Relaxed structures from a DFT study of these cases:
- an O vacancy with added NH near the interface of amorphous Al2O3 on amorphous InGaZnO4
- an O vacancy near the interface of amorphous Al2O3 on amorphous InGaZnO4

They can include metastable forms and reference structures, such as a clean host or a free molecule. Learned potentials proposed many of the starting structures, and made any amorphous part.

A periodic cell (Al52Ga20HIn20NO157Zn20, charge +4, net moment 2 μB), relaxed in r2SCAN:
271
Lattice="11 0 0 0 11 0 0 0 25.6374" pbc="T T T"
O 7.46 9.425 0.226
O 0.242 9.812 0.162
Ga 8.31 3.657 0.28
In 2.506 3.804 0.484
Zn 6.894 0.237 0.66
Zn 3.511 0.517 0.685
O 5.651 7.082 0.71
In 9.34 8.995 0.905
Ga 5.722 5.178 1.046
O 8.937 5.235 1.118
In 3.509 7.354 1.055
O 5.792 3.129 1.191
In 10.928 6.04 1.215
O 1.353 7.63 1.154
O 3.828 5.19 1.447
Zn 10.988 2.789 1.54
O 0.388 0.858 1.63
O 9.086 2.541 1.56
O 3.299 9.78 1.605
O 2.944 2.099 1.745
Zn 1.414 9.577 1.748
O 0.949 4.299 2.232
O 5.797 0.335 2.416
O 8.731 10.459 2.392
O 9.573 7.546 2.462
Ga 5.662 2.178 2.706
Ga 10.31 0.196 2.915
O 6.285 5.343 2.89
Zn 8.424 5.792 2.926
O 4.123 7.472 3.087
Zn 9.046 2.836 3.449
Zn 4.258 4.728 3.366
In 4.24 9.682 3.408
O 0.427 9.723 3.476
Ga 2.726 2.114 3.552
O 0.83 6.587 3.69
O 7.246 2.185 3.782
O 4.438 2.835 3.923
Ga 10.678 7.995 3.871
In 7.263 10.757 3.918
O 9.738 4.539 4.008
Ga 0.839 4.713 4.091
Zn 2.615 7.046 4.221
In 5.984 7.037 4.152
O 9.998 1.299 4.312
O 6.019 9.114 4.264
O 3.183 0.457 4.41
H 6.917 2.225 4.703
O 1.472 2.886 4.687
O 2.88 5.155 4.676
O 7.971 6.6 4.842
O 2.839 8.839 4.99
Zn 1.587 10.312 5.024
O 6.192 0.777 5.599
O 8.338 10.069 5.609
O 10.516 8.146 5.686
Ga 4.385 0.965 5.819
O 6.341 3.76 5.874
In 9.079 4.897 5.937
O 0.505 4.936 6.049
O 4.996 6.79 6.009
In 9.672 0.536 6.218
Zn 0.283 2.877 6.336
In 8.527 8.051 6.326
In 2.731 4.086 6.496
O 9.369 2.775 6.593
O 0.614 10.834 6.594
N 6.994 4.361 6.732
In 3.872 8.346 6.722
Zn 0.313 6.707 6.788
O 3.759 2.268 6.875
O 4.392 10.428 6.97
In 6.706 10.633 7.29
O 9.336 6.337 7.445
Zn 5.565 5.717 7.453
O 1.732 7.819 7.552
O 7.03 8.578 7.627
O 1.37 3.008 7.915
Ga 0.842 9.47 7.854
O 8.556 0.476 8.007
O 4.082 4.61 8.018
In 8.193 2.547 8.411
O 6.194 2.171 8.613
Ga 4.474 2.82 8.594
Zn 1.729 1.226 8.72
O 4.219 8.449 8.805
O 10.248 9.215 8.752
Ga 4.016 10.397 8.833
O 2.104 10.282 8.918
Zn 8.405 5.786 9.121
O 6.288 6.07 9.249
O 9.155 4.055 9.415
Zn 2.473 7.593 9.41
O 5.902 10.448 9.363
O 3.708 1.203 9.461
O 10.969 1.456 9.573
In 6.39 8.284 9.568
In 0.141 3.528 9.795
In 9.601 0.007 9.916
Zn 6.2 1.156 10.331
O 1.75 4.608 10.342
Ga 10.182 8.088 10.271
Ga 5.004 5.351 10.425
O 8.52 7.257 10.354
O 8.139 1.439 10.49
O 4.512 3.581 10.466
O 0.835 7.363 10.512
O 3.59 6.615 10.671
Ga 2.839 3.48 11.336
Zn 3.437 0.554 11.374
O 9.907 9.555 11.396
O 6.024 8.588 11.605
O 2.107 1.831 11.674
In 8.912 2.62 11.969
O 10.757 3.536 11.994
In 1.692 6.088 11.957
Ga 4.537 7.581 11.989
O 3.553 9.731 11.952
O 5.348 1.103 12.143
O 5.665 6.002 12.099
Zn 7.761 6.412 12.101
O 8.132 4.553 12.438
Zn 5.481 10.176 12.561
O 2.904 4.565 12.781
O 10.104 1 12.912
Ga 0.906 1.399 13.033
Ga 9.925 9.129 13.173
O 3.267 7.442 13.302
O 8.454 7.863 13.266
Ga 2.349 9.221 13.31
Zn 4.553 5.006 13.515
O 0.619 8.328 13.492
O 0.365 5.709 13.579
Ga 5.926 2.015 13.659
Al 10.892 4.037 13.717
O 7.784 2.152 13.782
O 1.617 10.888 13.841
O 5.916 3.8 14.019
Al 7.747 4.131 14.109
O 6.452 10.16 14.214
O 0.977 2.755 14.255
Ga 7.257 8.522 14.456
Al 0.526 7.011 14.737
O 9.456 3.866 14.802
O 9.46 9.9 14.757
In 9.308 1.031 14.912
O 7.462 5.665 15.049
O 3.158 9.273 15.05
O 5.3 1.457 15.333
O 4.175 5.781 15.342
Al 3.673 7.566 15.331
O 5.739 7.663 15.314
O 1.998 6.779 15.61
Al 2.01 10.514 15.616
O 3.093 3.462 15.793
O 10.172 7.27 15.821
Al 6.179 10.987 15.779
Al 5.848 5.769 15.91
Al 1.402 2.594 16.033
Al 2.482 5.092 16.086
O 2.284 1.085 16.241
Al 8.593 6.489 16.201
O 7.828 0.299 16.304
O 8.052 8.314 16.252
Al 9.873 9.027 16.317
O 0.558 9.703 16.313
O 10.571 1.902 16.382
Al 4.602 2.806 16.389
O 0.712 4.307 16.368
Al 9.885 3.594 16.656
O 5.765 4.145 16.767
O 5.505 9.797 16.863
Al 6.412 8.234 17.051
O 8.07 2.77 17.209
O 8.91 5.087 17.213
O 3.959 7.722 17.305
O 6.725 6.431 17.397
O 2.746 10.242 17.64
Al 7.286 4.249 17.668
Al 7.904 1.159 17.845
O 2.61 5.268 17.844
O 4.336 1.967 17.898
Al 4.166 9.366 17.906
Al 1.044 9.629 18.026
Al 2.673 1.115 18.111
O 1.546 2.551 18.082
O 10.096 9.1 18.316
Al 2.751 6.909 18.371
O 10.297 3.473 18.506
Al 1.159 4.326 18.48
O 1.368 7.99 18.522
O 6.481 0.536 18.673
Al 10.914 1.795 18.731
O 0.843 0.172 18.848
O 9.346 0.812 18.769
O 0.118 5.746 18.799
O 6.76 8.501 18.772
Al 9.481 5.021 19.196
Al 7.219 6.768 19.209
Al 10.713 7.412 19.21
O 8.961 6.836 19.273
O 7.455 4.745 19.35
Al 5.119 1.529 19.471
Al 9.475 10.268 19.61
O 4.55 9.35 19.659
O 3.365 0.895 19.845
Al 6.38 9.979 19.838
O 3.451 6.762 19.969
O 1.851 4.252 20.278
O 5.942 6.388 20.384
O 0.446 1.865 20.495
O 5.976 2.806 20.456
O 8.009 10.167 20.52
Al 0.964 0.141 20.73
Al 6.127 4.613 20.808
Al 4.838 7.765 20.778
O 2.103 9.74 20.841
O 5.566 0.36 20.897
O 9.769 4.692 20.915
O 0.128 7.445 20.933
Al 3.766 10.504 20.945
Al 2.929 5.452 21.035
O 10.464 10.238 21.029
Al 1.309 3.015 21.433
O 6.191 8.789 21.485
O 4.352 4.56 21.648
Al 1.678 8.132 21.747
Al 6.571 1.659 21.828
Al 0.055 5.755 21.784
O 3.603 8.186 22.039
O 1.813 6.249 22.15
O 8.246 2.309 22.233
Al 7.595 9.605 22.152
O 7.181 4.822 22.305
Al 8.87 4.16 22.365
O 0.974 0.372 22.55
O 2.669 2.419 22.483
O 0.44 3.966 22.612
Al 10.598 10.142 22.841
O 3.864 10.911 22.754
Al 4.107 3.347 22.925
O 6.98 0.075 23.045
O 9.046 9.012 22.995
O 5.586 2.39 23.141
O 9.766 5.882 23.059
O 0.753 8.763 23.248
Al 2.45 0.812 23.291
Al 6.572 5.69 23.723
O 5.014 6.37 23.695
Al 9.244 7.384 23.745
Al 4.106 7.824 23.653
Al 8.662 1.644 23.839
Al 5.327 10.758 23.755
O 9.962 0.458 24.16
O 9.308 3.483 24.196
O 7.558 7.097 24.235
Al 0.088 3.898 24.298
O 5.289 9.055 24.28
O 4.019 3.425 24.71
O 2.783 7.914 24.785
O 2.148 0.467 24.956
Al 5.686 2.581 25.024
Al 1 8.272 24.975
O 6.682 4.522 25.106
O 5.164 0.754 25.246
O 7.479 1.904 25.171
O 10.249 7.544 25.205
Al 6.478 8.131 25.213
O 0.608 2.512 25.274
O 0.969 5.08 25.258
Al 0.418 0.658 25.405

A periodic cell (Al52Ga20HIn20NO157Zn20, charge +2), relaxed in r2SCAN:
271
Lattice="11 0 0 0 11 0 0 0 25.6374" pbc="T T T"
O 0.25 9.821 0.14
O 7.512 9.428 0.202
Ga 8.29 3.714 0.28
In 2.528 3.872 0.502
Zn 6.918 0.228 0.656
Zn 3.507 0.574 0.697
O 5.71 7.091 0.74
In 9.372 8.994 0.947
In 3.531 7.384 1.046
O 8.921 5.3 1.08
In 10.93 6.052 1.148
O 1.361 7.646 1.128
O 5.748 3.147 1.214
Ga 5.635 5.176 1.174
O 3.783 5.304 1.289
O 9.087 2.612 1.545
Zn 10.999 2.78 1.507
O 0.373 0.858 1.602
O 3.314 9.837 1.603
Zn 1.441 9.591 1.728
O 2.957 2.158 1.759
O 0.875 4.342 2.188
O 5.851 0.319 2.379
O 8.759 10.454 2.407
O 9.717 7.52 2.469
Ga 5.708 2.134 2.685
Ga 10.348 0.173 2.931
Zn 8.434 5.85 2.9
O 6.367 5.359 2.951
O 4.192 7.551 3.059
In 4.211 9.716 3.436
Zn 9.099 2.855 3.45
O 0.489 9.718 3.464
Ga 2.769 2.184 3.566
O 7.307 2.143 3.75
O 1.018 6.547 3.756
Ga 10.837 7.959 3.884
O 4.551 2.609 4.046
In 7.287 10.829 3.976
O 9.738 4.598 4.053
Ga 0.698 4.712 4.057
In 6.023 7.149 4.129
Zn 2.851 6.833 4.24
O 10.098 1.339 4.274
O 6.017 9.215 4.274
O 3.138 0.488 4.441
Zn 5.164 4.431 4.513
H 7.051 2.529 4.641
O 1.509 3.026 4.6
O 8.025 6.764 4.785
O 3.491 5.185 5.022
O 2.843 8.786 4.968
Zn 1.617 10.293 5.062
O 6.767 3.901 5.458
O 8.453 10.133 5.573
O 6.226 0.8 5.678
O 10.585 8.162 5.676
Ga 4.42 1.095 5.787
In 8.785 4.975 5.885
O 0.76 4.993 6.052
O 5.285 7.01 6.113
In 9.703 0.642 6.221
Zn 0.329 2.997 6.285
In 8.585 8.154 6.348
O 9.457 2.816 6.475
O 0.633 10.863 6.619
In 2.724 4.236 6.71
In 3.892 8.38 6.702
Zn 0.293 6.693 6.795
O 3.849 2.432 6.874
N 7.04 4.338 6.903
O 4.329 10.511 6.977
Zn 5.696 5.635 7.369
O 9.377 6.378 7.422
In 6.664 10.753 7.415
O 1.727 7.82 7.544
O 7.207 8.763 7.745
Ga 0.807 9.447 7.822
O 1.342 2.975 7.929
O 8.533 0.657 8
In 7.968 2.76 8.073
O 4.143 4.696 8.261
Zn 1.665 1.167 8.74
O 6.129 2.019 8.687
Ga 4.461 2.777 8.663
O 10.197 9.23 8.711
O 4.216 8.448 8.781
Ga 3.964 10.392 8.83
O 2.057 10.185 8.976
Zn 8.391 5.755 9.058
O 6.277 6.123 9.249
O 3.588 1.192 9.441
O 9.037 3.958 9.43
Zn 2.431 7.736 9.424
O 5.805 10.421 9.449
In 6.354 8.269 9.556
O 10.996 1.403 9.694
In 0.049 3.481 9.748
In 9.527 0.021 9.856
Ga 4.831 5.332 10.179
Ga 10.128 8.095 10.231
O 1.676 4.552 10.316
O 8.52 7.196 10.343
Zn 6.21 1.105 10.409
O 4.461 3.529 10.528
O 0.781 7.372 10.481
O 3.487 6.626 10.65
O 8.076 1.203 10.728
Ga 2.777 3.464 11.348
Zn 3.405 0.548 11.357
O 9.874 9.549 11.37
O 6.002 8.527 11.63
O 2.096 1.818 11.734
In 8.873 2.599 11.932
In 1.607 6.057 11.879
O 3.512 9.731 11.93
O 10.715 3.52 11.984
O 5.597 5.907 11.982
Zn 7.68 6.358 12.021
Ga 4.532 7.48 11.966
O 5.286 1.071 12.188
O 8.107 4.524 12.452
Zn 5.441 10.131 12.539
O 2.825 4.583 12.779
O 10.088 1.003 12.956
Ga 0.88 1.385 13.05
Ga 9.891 9.094 13.132
O 3.3 7.45 13.32
O 8.431 7.802 13.251
Ga 2.345 9.21 13.294
Zn 4.536 4.964 13.42
O 0.609 8.318 13.471
O 0.32 5.696 13.552
Ga 5.901 1.993 13.665
Al 10.85 4.021 13.695
O 7.757 2.149 13.816
O 1.594 10.869 13.849
O 5.873 3.779 14.038
Al 7.72 4.091 14.109
O 6.431 10.126 14.205
O 0.943 2.756 14.268
Ga 7.232 8.484 14.42
Al 0.52 6.995 14.698
O 9.433 9.858 14.734
O 9.438 3.87 14.818
In 9.289 1.004 14.907
O 7.433 5.625 15.053
O 3.134 9.258 15.056
O 5.286 1.426 15.348
O 4.152 5.747 15.31
Al 3.661 7.54 15.274
O 5.721 7.63 15.302
O 1.982 6.756 15.585
Al 1.981 10.495 15.603
O 3.07 3.432 15.799
O 10.172 7.247 15.798
Al 6.172 10.953 15.765
Al 5.814 5.73 15.893
Al 1.377 2.58 16.034
Al 2.482 5.076 16.063
Al 8.6 6.455 16.148
O 2.249 1.062 16.247
O 8.036 8.263 16.238
O 7.818 0.274 16.305
Al 9.852 8.998 16.29
O 0.53 9.691 16.311
O 10.545 1.886 16.398
Al 4.583 2.776 16.386
O 0.697 4.292 16.397
Al 9.859 3.581 16.654
O 5.733 4.116 16.773
O 5.499 9.769 16.853
Al 6.389 8.191 17.033
O 8.043 2.767 17.211
O 8.89 5.085 17.213
O 3.947 7.702 17.292
O 6.669 6.39 17.404
O 2.729 10.224 17.648
Al 7.259 4.255 17.662
Al 7.884 1.151 17.836
O 2.6 5.258 17.826
O 4.309 1.945 17.901
Al 4.152 9.345 17.887
Al 1.024 9.612 18.018
Al 2.649 1.094 18.112
O 1.528 2.535 18.086
O 10.079 9.081 18.316
Al 1.139 4.319 18.447
Al 2.741 6.897 18.355
O 10.271 3.462 18.506
O 1.352 7.971 18.509
O 6.463 0.524 18.663
Al 10.893 1.784 18.717
O 0.821 0.157 18.841
O 9.324 0.802 18.765
O 0.097 5.734 18.794
O 6.747 8.48 18.755
Al 9.46 5.009 19.195
Al 7.198 6.75 19.198
Al 10.692 7.401 19.202
O 8.941 6.823 19.28
O 7.442 4.729 19.351
Al 5.1 1.512 19.471
O 4.537 9.335 19.644
Al 9.463 10.258 19.603
Al 6.365 9.96 19.822
O 3.341 0.878 19.851
O 3.436 6.753 19.958
O 1.84 4.246 20.258
O 5.924 6.371 20.377
O 0.43 1.855 20.485
O 5.961 2.791 20.453
O 7.993 10.154 20.508
Al 0.957 0.134 20.723
Al 6.112 4.601 20.817
Al 4.826 7.751 20.767
O 2.088 9.726 20.829
O 5.55 0.343 20.884
O 9.749 4.684 20.914
O 0.116 7.438 20.922
Al 3.756 10.483 20.945
Al 2.915 5.442 21.023
O 10.451 10.24 21.023
Al 1.301 3.008 21.412
O 6.182 8.774 21.463
O 4.335 4.547 21.639
Al 1.666 8.126 21.742
Al 6.561 1.643 21.831
Al 0.043 5.75 21.776
O 3.6 8.192 22.028
O 1.803 6.247 22.135
Al 7.575 9.598 22.144
O 8.233 2.307 22.232
O 7.157 4.822 22.317
Al 8.848 4.17 22.369
O 0.975 0.363 22.541
O 2.661 2.408 22.456
O 0.439 3.966 22.59
Al 10.582 10.144 22.837
O 3.859 10.902 22.755
Al 4.096 3.332 22.921
O 6.955 0.068 23.025
O 9.755 5.891 23.044
O 9.032 9.011 22.978
O 5.581 2.388 23.132
O 0.74 8.761 23.231
Al 2.446 0.813 23.288
Al 4.116 7.842 23.647
O 4.997 6.374 23.672
Al 9.232 7.388 23.742
Al 8.666 1.672 23.849
Al 6.546 5.679 23.756
Al 5.319 10.764 23.77
O 9.953 0.463 24.139
O 9.299 3.502 24.179
O 7.551 7.088 24.224
Al 0.091 3.885 24.278
O 5.317 9.055 24.278
O 3.995 3.386 24.694
O 2.794 7.975 24.767
O 2.153 0.475 24.952
Al 5.684 2.609 25.032
Al 1.01 8.292 24.966
O 6.646 4.505 25.125
O 5.166 0.767 25.247
O 7.476 1.911 25.172
O 0.592 2.499 25.24
O 0.967 5.081 25.208
O 10.249 7.562 25.188
Al 6.506 8.132 25.231
Al 0.417 0.658 25.394

A periodic cell (Al52Ga20HIn20NO157Zn20, charge +6), relaxed in r2SCAN:
271
Lattice="11 0 0 0 11 0 0 0 25.6374" pbc="T T T"
Ga 8.342 3.638 0.167
O 0.291 9.876 0.28
In 2.52 3.809 0.409
O 7.484 9.419 0.37
Zn 6.819 0.219 0.61
Zn 3.507 0.488 0.622
O 5.694 7.079 0.781
Ga 5.724 5.137 1.005
In 3.518 7.308 1.049
In 9.404 9.097 0.978
O 8.95 5.224 1.1
In 10.92 6.07 1.072
O 5.796 3.064 1.161
O 1.379 7.629 1.213
O 3.838 5.155 1.427
O 9.109 2.548 1.491
O 2.988 2.109 1.648
Zn 0.014 2.881 1.6
O 3.339 9.793 1.6
O 0.4 0.955 1.806
Zn 1.471 9.559 1.832
O 0.943 4.473 2.223
O 5.835 0.245 2.431
O 9.698 7.556 2.45
Ga 5.704 2.107 2.663
O 8.953 10.393 2.698
O 6.279 5.215 2.826
Zn 8.499 5.871 2.842
O 4.108 7.456 3.07
Ga 10.473 0.28 3.204
Zn 8.83 3.106 3.243
Zn 4.216 4.622 3.335
Ga 2.757 2.033 3.431
In 4.299 9.66 3.379
O 0.619 9.755 3.616
O 7.336 2.066 3.71
O 4.472 2.73 3.884
Ga 10.672 8.129 3.886
O 9.828 4.489 3.998
In 5.988 6.938 3.958
In 7.287 10.716 3.956
Ga 0.911 4.746 4.085
O 0.856 6.757 4.193
O 3.218 0.431 4.385
Zn 2.784 7.03 4.427
O 6.024 9.028 4.365
O 1.485 2.848 4.478
H 7.008 2.048 4.647
O 2.864 5.092 4.681
O 8.009 6.545 4.66
O 10.193 1.048 4.876
O 3.154 8.796 5.143
Zn 1.847 10.17 5.191
O 6.316 4.071 5.306
O 6.224 0.894 5.553
Ga 4.417 1.09 5.733
O 10.26 8.389 5.703
O 8.101 10.02 5.755
Zn 0.474 2.015 5.922
In 9.331 5.059 5.889
O 5.234 6.67 5.928
O 0.483 4.977 6.082
In 8.168 7.952 6.219
Zn 0.531 6.923 6.331
N 6.668 4.04 6.43
In 9.894 10.588 6.467
O 7.937 3.515 6.591
In 2.481 4.034 6.552
In 4.662 8.528 6.595
O 3.808 2.393 6.786
O 0.928 10.686 6.798
O 4.45 10.617 7.002
O 8.941 6.386 7.37
In 6.709 10.916 7.39
Zn 5.372 5.603 7.467
O 6.74 8.692 7.544
O 1.116 2.695 7.556
O 1.678 7.735 7.58
O 8.704 0.552 7.983
O 3.865 4.607 8.051
Ga 1.056 9.349 8.164
O 6.187 2.095 8.537
In 8.21 2.497 8.586
Ga 4.446 2.816 8.557
Zn 1.687 1.195 8.728
O 4.241 8.429 8.689
O 10.29 9.308 8.764
Ga 4.015 10.376 8.841
Zn 8.298 5.778 9.1
O 9.226 4.106 9.245
O 6.236 6.002 9.191
Zn 2.575 7.219 9.185
O 2.168 10.271 9.248
O 3.647 1.266 9.394
O 5.878 10.486 9.42
In 6.345 8.286 9.564
O 10.98 1.488 9.664
In 0.108 3.543 9.89
In 9.648 0.032 10.064
O 1.818 4.512 10.218
Ga 10.155 8.044 10.237
O 8.443 7.291 10.289
Zn 6.119 1.202 10.391
O 4.6 3.545 10.437
O 0.78 7.239 10.407
O 8.107 1.461 10.528
Ga 5.052 5.323 10.495
O 3.615 6.574 10.617
Zn 3.327 0.455 11.311
Ga 2.897 3.422 11.283
O 9.909 9.491 11.403
O 6 8.593 11.591
O 2.102 1.812 11.666
In 1.692 6.078 11.918
O 10.718 3.596 12.007
Ga 4.476 7.626 11.951
O 3.563 9.687 11.967
In 8.897 2.62 12.056
O 5.643 6.042 12.126
Zn 7.713 6.434 12.117
O 5.289 1.111 12.162
O 8.069 4.554 12.412
Zn 5.462 10.185 12.578
O 2.923 4.549 12.688
O 10.101 0.994 12.878
Ga 0.916 1.378 13.042
O 3.176 7.397 13.223
Ga 9.906 9.094 13.194
O 8.42 7.865 13.268
Ga 2.324 9.183 13.311
Zn 4.507 5.027 13.543
O 0.594 8.318 13.492
O 0.409 5.708 13.578
Ga 5.886 2.027 13.669
O 7.754 2.148 13.806
Al 10.905 4.054 13.751
O 1.621 10.867 13.829
O 5.887 3.814 14.013
Al 7.712 4.155 14.11
O 0.97 2.741 14.241
O 6.441 10.169 14.22
Ga 7.232 8.528 14.47
Al 0.534 7.009 14.742
O 9.433 3.878 14.782
O 9.454 9.908 14.757
In 9.296 1.028 14.924
O 7.445 5.685 15.049
O 3.163 9.256 15.03
O 5.282 1.468 15.342
O 5.723 7.677 15.339
O 4.163 5.799 15.351
Al 3.671 7.577 15.406
O 1.995 6.799 15.638
Al 2.022 10.508 15.612
Al 6.166 -0.001 15.785
O 3.083 3.478 15.781
O 10.165 7.275 15.806
Al 5.839 5.789 15.927
Al 1.396 2.601 16.026
Al 2.454 5.1 16.098
O 2.272 1.088 16.228
Al 8.59 6.5 16.198
O 7.814 0.31 16.312
O 0.693 4.321 16.317
O 8.051 8.325 16.254
Al 9.877 9.029 16.317
O 0.566 9.698 16.302
O 10.559 1.917 16.375
Al 4.593 2.828 16.387
Al 9.877 3.611 16.657
O 5.762 4.162 16.773
O 5.504 9.81 16.879
Al 6.422 8.255 17.069
O 8.067 2.787 17.221
O 8.908 5.103 17.214
O 3.954 7.734 17.331
O 6.725 6.45 17.411
O 2.75 10.247 17.626
Al 7.285 4.268 17.677
Al 7.9 1.174 17.849
O 4.323 1.979 17.887
O 2.595 5.272 17.853
Al 4.169 9.38 17.929
Al 1.043 9.633 18.015
Al 2.664 1.12 18.098
O 1.542 2.566 18.065
O 10.101 9.11 18.309
Al 2.744 6.913 18.39
O 10.303 3.49 18.508
Al 1.167 4.328 18.521
O 1.371 8.003 18.537
O 6.478 0.557 18.692
Al 10.912 1.805 18.72
O 0.855 0.182 18.836
O 9.346 0.821 18.767
O 0.13 5.751 18.836
O 6.767 8.524 18.79
Al 9.485 5.032 19.22
Al 7.234 6.792 19.217
Al 10.723 7.425 19.23
O 8.975 6.852 19.289
O 7.458 4.773 19.359
Al 5.105 1.551 19.453
Al 9.483 10.274 19.601
O 4.563 9.377 19.683
O 3.381 0.899 19.839
Al 6.389 10.009 19.848
O 3.464 6.777 19.981
O 1.883 4.249 20.287
O 5.956 2.857 20.416
O 5.965 6.431 20.411
O 0.455 1.876 20.478
O 8.021 10.168 20.523
Al 0.966 0.152 20.718
Al 6.139 4.66 20.806
Al 4.843 7.789 20.791
O 5.597 0.399 20.935
O 9.762 4.698 20.944
O 2.112 9.754 20.857
Al 2.939 5.467 21.048
O 0.14 7.469 20.953
O 10.472 10.244 21.023
Al 3.763 10.52 20.951
Al 1.32 3.012 21.43
O 6.182 8.831 21.529
Al 6.564 1.752 21.745
O 4.375 4.593 21.666
Al 0.061 5.772 21.799
Al 1.693 8.139 21.763
O 3.618 8.188 22.066
Al 7.637 9.58 22.141
O 8.238 2.276 22.233
O 1.822 6.26 22.159
O 7.19 4.819 22.314
Al 8.877 4.123 22.39
O 0.963 0.404 22.538
O 2.686 2.412 22.474
O 0.46 3.961 22.607
Al 10.626 10.15 22.834
O 3.866 10.902 22.764
Al 4.123 3.343 22.898
O 9.079 9.012 22.993
O 7.102 0.053 23.127
O 5.594 2.362 23.115
O 9.817 5.929 23.086
Al 2.442 0.812 23.285
O 0.791 8.805 23.28
Al 6.6 5.708 23.727
Al 4.139 7.856 23.679
Al 5.36 10.757 23.71
Al 8.477 1.34 23.753
O 5.045 6.401 23.779
Al 9.276 7.409 23.767
O 9.949 0.405 24.192
O 9.309 3.578 24.172
Al 0.077 3.893 24.278
O 7.594 7.107 24.278
O 5.346 9.075 24.313
O 4.05 3.432 24.678
O 2.811 7.96 24.819
O 2.106 0.496 24.953
Al 5.694 2.572 24.994
Al 1.039 8.347 25.004
O 7.478 1.872 25.147
O 6.687 4.502 25.092
O 5.162 0.744 25.21
O 1.009 5.08 25.2
O 10.28 7.63 25.232
O 0.572 2.537 25.334
Al 6.514 8.13 25.266
Al 0.395 0.703 25.47
